Calculated properties

Task: estimate the r2SCAN+rVV10 result for a free-standing (110) film of 7 cation layers cut from tetragonal (P42/nmc) Hf0.5Zr0.5O2 (indexed on a 3.6 × 3.6 × 5.2 Å cell, Hf and Zr in alternate planes, bare) (remark: not checked against measurements; the film left that phase as it relaxed, and what it became depends on the search).
Answer: excess stress per face along the cell's 5.06 Å edge (positive if tensile) 0.23 N/m, excess stress per face perpendicular to the cell's 5.06 Å edge (positive if tensile) 3.46 N/m and magnitude of the shear excess stress per face along the cell's 5.06 Å edge 0.62 N/m

Q: What does r2SCAN+rVV10//rev-vdW-DF2 give for the splitting of Ta((CH3)3CNH)(NH) into Ta(NH) and (CH3)3CNH (all species adsorbed) on nitrogen-terminated epsilon-TaN(10-11) (remark: this method puts whole depositions too far uphill)?
A: The reaction energy (each species adsorbed separately) is 0.02 eV.

Task: estimate the DFT-r2SCAN result for a stack of amorphous SiO2 on amorphous InGaZnO4 (model 2) (interface-2) (remark: one small model of the interface; the same calculation in HSE06 missed its lab check).
Answer: valence band offset (VBM of amorphous InGaZnO4 less that of amorphous SiO2) 0.70 eV and conduction band offset (CBM of amorphous SiO2 less that of amorphous InGaZnO4) 4.15 eV

Q: What does rev-vdW-DF2//r2SCAN+rVV10 give for the ligand transfer O* + SF4 → O-SF3* + F*, which hands F to a top In atom (originally bonded to 5 O) on clean In2O3(111), bixbyite (D5_3) structure (surface area of 1.78 nm² per cell) (remark: not checked against measurements; other bonds change too; the ligand ends on another atom)?
A: The reaction energy (from the separated reactants to the product) is -2.25 eV.

Task: estimate the r2SCAN on r2SCAN+rVV10 geometries result for an O atom (bonded to C, and to Al of the surface) of intact adsorbed RuCpEt(CO)2 on amorphous Al2O3 with 7.2 OH per nm² (coverage 0.90 per nm²) (remark: one small patch, and a learned potential made the glass; the surface is metastable, as it has a lower form).
Answer: Bader charge of O (ground state) -1.25 e, Bader charge of O (with the core hole, counting its charge) -0.75 e and adsorbate's gain of Bader electrons with the core hole (which overstates the charge transfer) 0.07

Q: What does a collision-limit estimate on r2SCAN-D4//PBE0-D3(BJ) with Lindemann falloff give for the gas-phase reaction CH3CH(CH3)CHC(CH3)CH3 → CH3CHCHC(CH3)CH3 + CH3 (remark: not checked against measurements)?
A: The log10 of an upper bound on the rate constant in s⁻¹ (300 °C, in 100 Pa of N2) is -4.0.

Q: What does r2SCAN on r2SCAN+rVV10 geometries give for a surface W atom (bonded to 10 W, and to O of the adsorbate; 0.1 Å above the adsorbate-free surface's top heavy atom) beside intact adsorbed BuOH on bare W(110) (coverage 0.88 per nm²)?
A: The Bader charge of W (ground state) is 0.23 e and the Bader charge of W (with the core hole, counting its charge) is -0.34 e.

Task: estimate the LAK on r2SCAN geometries result for an O atom (bonded to 2 In, 1 Ga and 1 Zn; 3.62 Å from the defect) at interstitial H (charge +1; as a hydroxyl; nearest metals Ga at 2.3 Å, Zn at 2.4 Å, Ga at 2.8 Å, In at 3.1 Å and Zn at 3.2 Å) in amorphous phase of In-Ga-Zn-O with 4:2:3 cation stoichiometry (remark: such values missed their lab check; a learned potential made the glass).
Answer: quadrupole coupling C_Q of ¹⁷O -1.80 MHz

Q: What does rev-vdW-DF2 with HSE06 band edges give for Si incorporated on the Sn sublattice (Si_Sn) in rutile SnO2 (each chemical potential set to the energy per atom of the pure element) (remark: not checked against measurements)?
A: The formation energy with Fermi level in mid gap is -2.07 eV and the most stable charge with Fermi level in mid gap is 0.00 e.

Q: What does r2SCAN-D4//ωB97X-D3(BJ) give for the gas-phase dissociative ionization e⁻ + InFI → InI + F⁺ + 2 e⁻ (remark: not checked against measurements)?
A: The thermochemical threshold energy at 0 K is 20.59 eV.

Task: estimate the HSE06 on r2SCAN geometries result for H substituting for N at a mixed (a+c) threading dislocation in hexagonal GaN (P63mc, no. 186) (b = (1/3)⟨11-23⟩, u = [0001], gliding on (1-100), lowest-energy core of those found, linear defect density 1/(10.4 Å)) (remark: not checked against measurements).
Answer: most stable charge state (at the core, Fermi level at mid-gap) 2 e, most stable charge state (in the bulk, Fermi level at mid-gap) 2 e, transition level above the bulk valence band (+2/0, at the core) 1.83 eV, transition level above the bulk valence band (0/-2, at the core) 2.55 eV and transition level above the bulk valence band (+2/0, in the bulk) 2.28 eV

Task: estimate the ωB97M-V//ωB97X-D3(BJ) result for TiClBr⁻ formation by gas-phase elimination of atomic Br from TiClBr2⁻ (remark: not checked against measurements; unsure, as CCSD(T) disagrees; a ground state's spin is unsure).
Answer: dissociation energy at 0 K 4.64 eV

Q: What does DFT-r2SCAN give for a Zn atom (bonded to 4 O; 3.21 Å from the defect) at an O vacancy holding two H (charge +2; as one H on metal and a hydroxyl; the missing O was bonded to 3 In and 1 Zn; nearest metals Zn at 1.9 Å, In at 2.0 Å, In at 2.3 Å, In at 2.9 Å and Zn at 3.7 Å) in amorphous In-Ga-Zn oxide (In:Ga:Zn = 1:1:2) (remark: not checked against measurements; a learned potential made the glass; without the cell's charged background, about 0.2 eV higher per unit of positive charge; with the core hole its sign may differ)?
A: The initial-state Zn 1s binding-energy shift (relative to its element's mean in the defect-free film) is -0.21 eV and the initial-state Zn 1s binding-energy shift (relative to the same atom without the defect) is 0.20 eV.

Task: estimate the HSE06 (relaxed in HSE06) result for interstitial O in amorphous In-Ga-Zn oxide (In:Ga:Zn = 1:3:6) (at a site where it rests at charge 0 as a peroxide ion, with O bonded to Ga at 1.94 Å, Ga at 1.97 Å, Zn at 2.35 Å, and O bonded to Zn at 2.06 Å, Zn at 2.32 Å, Zn at 2.49 Å, Fermi level at the conduction band minimum, against ½O2) (remark: a learned potential made the glass; not checked against measurements, and a related check on crystals missed; one site in one model; a lower form of another sort isn't counted).
Answer: formation energy (charge -1) 0.13 eV

Q: What does r2SCAN+rVV10//rev-vdW-DF2 give for the reaction CH3C* → CH2C* + H* on Si-terminated ZrSi2(021) (axes c < a < b) (remark: not checked against measurements)?
A: The reaction energy (each species adsorbed separately) is 0.22 eV.

Q: What does r2SCAN+rVV10 give for CO on an initially clean (010) face of NiSi, orthorhombic Pnma cell, shortest axis b (molecular adsorbate, areal density 0.89 nm⁻²) (remark: the thin slab distorts; the surface is metastable, as it has a lower form)?
A: The deformation energy of the surface is 0.18 eV, the deformation energy of the adsorbate is 0.01 eV, the interaction energy of the deformed adsorbate and surface is -1.65 eV, the nonlocal dispersion term of the adsorption energy is -0.13 eV, the zero-point energy change on adsorption is 0.07 eV and the highest harmonic wavenumber of the adsorbate is 2078 cm-1.

Task: estimate the DFT-HSE06 result for F incorporated on the C sublattice (F_C) in 4H-SiC (4H polytype, charge 0, spin 1/2, on the quasi-cubic site of C, about Cs symmetry, nucleus: Si with 4 C at 1.88 to 1.89 Å, 4.93 Å from the atom with the most spin, mean of 2 alike) (remark: the isotropic part lacks core polarization).
Answer: principal ²⁹Si hyperfine value (smallest in size) -20.0 MHz, principal ²⁹Si hyperfine value (middle in size) -20.1 MHz and principal ²⁹Si hyperfine value (largest in size) -23.7 MHz

Task: estimate the PBE0-D3(BJ)/SMD//B3LYP-D4 result for the aqueous cleavage of the Si-Si bond of SiH3-SiH3 (a cluster model of silicon) by water (helped by HF) (reactants plus 3 explicit H2O, etchant conc. 1 M, direct non-adduct route) (remark: this method missed its lab check).
Answer: Gibbs energy barrier at 25 °C (largest rise from the reactants or any minimum reached first) 137.6 kJ/mol and log10 of the Eyring rate per bond in s⁻¹ (25 °C, 1 mol/L of etchant) -11.3

Task: estimate the r2SCAN+rVV10//PBE0-D3(BJ) result for the gas-phase reaction CuCl → Cu + Cl.
Answer: reaction enthalpy at 298 K 375.5 kJ/mol

Q: What does ωB97M-V/SMD//B3LYP-D4 give for Si–O hydrolysis (cluster: Si(OH)3-OSiH3, model for: SiO2, reagent and solvent: water) (2 additional explicit water molecules, pure water, associative mechanism) (remark: this method missed its lab check; the change with temperature is unreliable)?
A: The Gibbs energy barrier at 80 °C (largest rise from the reactants or any minimum reached first) is 106.8 kJ/mol, the log10 of the Eyring rate per bond in s⁻¹ (80 °C, in pure water) is -2.9, the Gibbs energy barrier at 160 °C (largest rise from the reactants or any minimum reached first) is 123.7 kJ/mol and the log10 of the Eyring rate per bond in s⁻¹ (160 °C, in pure water) is -2.0.

Q: What does r2SCAN with semicore states give for an O atom (bonded to 2 Ga and 1 Zn at 1.85 to 2.03 Å) in a-Ga-Zn-O (cation ratio Ga:Zn = 1:1) (undefected host, quenched structure no. 1) (remark: such values missed their lab check; a learned potential made the glass)?
A: The quadrupole coupling C_Q of ¹⁷O is 6.67 MHz.

Task: estimate the r2SCAN+rVV10 result for polar orthorhombic (Pca21) Hf0.5Zr0.5O2 with Ge on 6.25% of the cation sites and uncompensated vacancies on 1.56% of the O sites (stress-free, one quasi-random Hf15Zr15Ge2O63 cell, uniform polarization reversal with oxygen crossing the cation planes, through Pbcm) (remark: not checked against measurements).
Answer: switching barrier 146.2 meV per formula unit, energy of the reversed state relative to the start, with the dopants left in place 6.4 meV per formula unit and spontaneous polarization (half the charge switched along c) 72.6 μC/cm²

Q: What does transition-state theory on HSE06-D3(BJ)//r2SCAN+rVV10 give for the reaction O-H* + Mo(NtBu)2(NMe2)2 → O-Mo(NtBu)2(NMe2)* + HNMe2 (Mo(NtBu)2(NMe2)2 = bis(tert-butylimido)bis(dimethylamido)molybdenum) at a full inhibitor layer of (dimethylamino)trimethylsilane (bound by SiMe3(NMe2) + H* → SiC3H9* + C2H7N; 2.8 per nm²), less one molecule per cell, on amorphous SiO2 with 4.1 OH per nm² (1.45 nm² cell, gas at 10 Pa) (remark: not checked against measurements; one patch of a glass that a learned potential made; the slab has a lower form; with estimated vibrations)?
A: The Arrhenius activation energy of the reaction from the adsorbed state (250 °C) is 0.24 eV, the log10 of the rate constant of the reaction from the adsorbed state in s⁻¹ (250 °C) is 9.0, the log10 of the reverse rate constant in s⁻¹ (250 °C) is 9.0 and the log10 of the reaction probability per collision (250 °C) is -3.8.

Task: estimate the transition-state theory on optB88-vdW//r2SCAN+rVV10 result for the reaction aniline → C6H6N* + H* (by C-H scission) on bare Cu(111) slab (0.88 nm² supercell, gas pressure 10 Pa) (remark: r2SCAN+rVV10 missed its lab check on sticking probabilities; with estimated vibrations).
Answer: log10 of the rate constant of the reaction from the adsorbed state in s⁻¹ (250 °C) -1.2

Task: estimate the harmonic transition-state theory on optB88-vdW//rev-vdW-DF2 result for the reaction H2* → 2 H* on Si-terminated tetragonal MoSi2(112) precovered with 14.5 O per nm² (in-plane cell area 1.24 nm²) (remark: the same calculation in rev-vdW-DF2 missed its lab check on clean surfaces' barriers; the layer has a lower arrangement that the search missed; the surface itself rearranges; may include a further rebuilding of the surface).
Answer: log10 of the reaction probability per collision from the gas (300 °C, if the layer doesn't block it) -9.9

Task: estimate the DFT-r2SCAN result for orthorhombic Au7Rb3 (Cmmm, no. 65) (r2SCAN-optimized geometry with lattice parameters a < c < b).
Answer: ballistic conductance per area (across the (001) plane) 0.307 ×10¹⁵ S/m², ballistic conductance per area (across the (100) plane) 0.133 ×10¹⁵ S/m², ballistic conductance per area (across the (010) plane) 0.168 ×10¹⁵ S/m², ballistic conductance per area (across the (110) plane) 0.149 ×10¹⁵ S/m², ballistic conductance per area (across the (101) plane) 0.231 ×10¹⁵ S/m² and ballistic conductance per area (across the (011) plane) 0.278 ×10¹⁵ S/m²

Q: What does optB88-vdW on rev-vdW-DF2 geometries give for an ordered monolayer of the phosphonic acid C18H39O3P (R-PO(OH)2 → RPO3H* + ½ H2, R = octadecyl) on unmodified tantalum (110) (3.72 × 10¹⁴ molecules/cm², 2 per cell) (remark: this kind of calculation missed its lab check; such changes were mostly too negative; noisy by about 0.05 eV)?
A: The change in work function on coating is -2.31 eV.

Q: What does ωB97M-V//ωB97X-D3(BJ) give for the gas-phase dissociation NiPr⁻ → iPr⁻ + N (parent molecule: isopropylnitrene) (remark: not checked against measurements)?
A: The dissociation energy at 0 K is 3.69 eV.

Task: estimate the r2SCAN+rVV10 result for wurtzite AlN alloyed with Ga and Y at 8.33% and 8.33% of the cation sites, respectively (stress-free, Al40Ga4Y4N48 SQS supercell, one configuration).
Answer: static permittivity perpendicular to c (at fixed strain) 8.66 and static permittivity along c (at fixed strain) 10.16

Q: What does LAK on r2SCAN geometries give for a Zn atom (bonded to 4 O; to 5 O without the defect; 2.35 Å from the defect) at an O vacancy holding one H (charge -1; as H on metal; the missing O was bonded to 1 In and 2 Zn; nearest metals Zn at 1.9 Å, In at 2.2 Å, Zn at 2.4 Å, Ga at 3.0 Å and Zn at 3.5 Å) in InGaZnO4 with an amorphous structure (remark: such values missed their lab check; a learned potential made the glass; metals trap two of the electrons, and in HSE06 such forms are almost never as stable as charge +1)?
A: The quadrupole coupling C_Q of ⁶⁷Zn is -15.1 MHz.

Task: estimate the LC-ωPBE result for a Ge-centred dangling bond with Si₂Ge back-bonds near the SiO2/Si0.25Ge0.75(001) interface with Si0.25Ge0.75 at its own relaxed lattice constant (1.4 Å into the Si0.25Ge0.75 from interface 1, total charge 0, reaction: Ge• + H2O → Ge-OH + H) (remark: one path at one site in one model; the released atom ends up bonded, not free; not checked against measurements).
Answer: forward barrier 1.66 eV, reverse barrier 1.14 eV and reaction energy (final less initial state) 0.52 eV

Q: What does ωB97M-V/SMD//B3LYP-D4 give for aqueous acid attack by H3O⁺ on cluster-modeled GeO2 (GeCl(OH)2-OGeH3) with hydrolytic Ge-O bond rupture (3 additional explicit water molecules, 1 M etchant, associative mechanism) (remark: this method missed its lab check)?
A: The Gibbs energy of the reactant complex relative to the separated reactants (25 °C) is 29.1 kJ/mol, the Gibbs energy of the first transition state relative to the separated reactants (Ge-O forms and H transfer, 25 °C) is 46.5 kJ/mol, the Gibbs energy of the first intermediate relative to the separated reactants (adduct, 25 °C) is 34.3 kJ/mol, the Gibbs energy of the second transition state relative to the separated reactants (H transfer, 25 °C) is 35.9 kJ/mol, the Gibbs energy of the second intermediate relative to the separated reactants (adduct, 25 °C) is 35.8 kJ/mol and the Gibbs energy of the third transition state relative to the separated reactants (Ge-O breaks, 25 °C) is 52.4 kJ/mol.